{"compound": "Ti2CrN3", "space_group": "Immm, orthorhombic", "method": "SevenNet-l3i5 (machine-learned potential)", "bulk modulus [GPa]": 240}